Simulation summary

Compound; Space group; System; Theory; Remark; Interstitial Br–vacancy binding energy without zero-point correction (positive = attractive) [eV]; Eb of interstitial Br to the vacancy (with ZPE, Eb > 0 for attraction) [eV]
rhodium silicide (RhSi); #62; V_Rh–Br complex, Br next to 6 Si and 1 Rh; r2SCAN; "not checked against measurements; the lowest interstitial has a host atom off its site, which may take a high barrier to reach; the small cell strains the interstitial, raising its energy"; 3.38; 3.37